At the r2SCAN, from the optical spectrum level, LiMgGa in P-3m1, trigonal shows an intraband plasma frequency of 4.61 eV.
At the r2SCAN, from the optical spectrum level, TlIrO3 in P6_3/mmc, hexagonal (wavelength: 633, thickness: 10) shows an intraband plasma frequency of 3.17 eV.
At the r2SCAN, from the optical spectrum level, Ba3ThB24 in Im-3m, cubic shows an intraband plasma frequency of 4.26 eV.
At the r2SCAN+rVV10, from the optical spectrum level, LiTl3Bi in I4mm, tetragonal shows an intraband plasma frequency of 5.72 eV.
According to r2SCAN, from the optical spectrum, CaPdAs in Pnma, orthorhombic has an intraband plasma frequency of 3.71 eV.
At the r2SCAN+rVV10, from the optical spectrum level, TlNbS2 in P-6m2, hexagonal shows an intraband plasma frequency of 1.95 eV.
At the r2SCAN+rVV10, from the optical spectrum level, In4Sn in I4/m, tetragonal shows an intraband plasma frequency of 9.83 eV.
According to r2SCAN, from the optical spectrum, ZrRe2 in P63/mmc has an intraband plasma frequency of 4.15 eV.
According to PBEsol, from the optical spectrum, Ca2MgTl3 in P4/mmm, tetragonal (wavelength: 300, thickness: 10) has an intraband plasma frequency of 6.45 eV.
According to r2SCAN+rVV10, from the optical spectrum, CaCdSb2 in P4/nmm, tetragonal (wavelength: 633, thickness: 10) has an intraband plasma frequency of 4.44 eV.
At the r2SCAN+rVV10, from the optical spectrum level, BaZnSb8 in P4/nmm, tetragonal shows an intraband plasma frequency of 6.43 eV.
According to r2SCAN, from the optical spectrum, Ti2Pd3 in Cmcm, orthorhombic has an intraband plasma frequency of 3.06 eV.
At the r2SCAN, from the optical spectrum level, W5SiB2 in I4/mcm, tetragonal shows an intraband plasma frequency of 5.22 eV.
According to r2SCAN+rVV10, from the optical spectrum, YNiSi3 in Cmmm, orthorhombic has an intraband plasma frequency of 4.21 eV.
According to PBEsol, from the optical spectrum, Li2Pt3Al6 in P-3m1, trigonal (wavelength: 633, thickness: 10) has an intraband plasma frequency of 6.59 eV.
At the PBEsol, from the optical spectrum level, HfGa5Al2B4 in P-3m1, trigonal (wavelength: 532, thickness: 10) shows an intraband plasma frequency of 6.45 eV.